Simulation summary

| Crystal | Symmetry | System | Method | Remark | Result |
|---|---|---|---|---|---|
| Sc2RuNi | Fm-3m | - | WC | - | C44 61.23 GPa; ν_VRH 0.314; polycrystalline longitudinal sound velocity 5.734 km s⁻¹; transverse elastic wave velocity in the polycrystal 2.987 km s⁻¹; Debye temperature Θ_D from the average sound velocity 398.4 K |
| ZnMg₃O₄ | Pmm2 | P = 4 GPa | hybrid DFT (HSE06) | - | calculated band-gap energy 3.67 eV |
| ZnZr₃ | Pm-3m | - | PET-OMat-S (machine-learned potential) | - | atomic volume 20.6 Å³ per atom |
| GaPt₂Zr₂Sb | I-42d | uniaxial strain ε = +1.6% along [110] | DFT (r2SCAN) | without LO-TO splitting | ω_max(Γ) 232 1/cm |
| Zr₃N₂S | P6₃/mmc | - | MACE-MPA-0 (machine-learned potential) | - | C44 124.4 GPa; ν_VRH 0.273; polycrystalline longitudinal sound velocity 7.286 km s⁻¹; transverse elastic wave velocity in the polycrystal 4.072 km s⁻¹; Debye temperature Θ_D from the average sound velocity 559.3 K |
| RbKAgP | P21/m | - | DFT-LDA | - | electron effective mass m* 0.31 m_0 |
| Tl₄LiBr₃I₂ | C2/m | - | hybrid DFT (HSE06) | - | minimum optical phonon frequency ω_min at the Γ point (imaginary modes negative) -113.8 1/cm |
| Zn₄Pt₃Rh | P4/mmm | [100], [001] shear strain component = +1.5% | hybrid DFT (HSE06) | - | electronic density of states near the Fermi level (within about 0.2 eV) 0.135 states/eV per atom; E_strain 1.109 meV atom⁻¹; shear component of the stress tensor 1.666 GPa |